Calculated properties

compound; space group; system; method; energy of substitution [eV]
orthorhombic ordered In0.75Al0.25As0.5Sb0.5; No. 38; lead at the indium position (site 2 of 2), 1 in 12; DFT (PBEsol); 0.9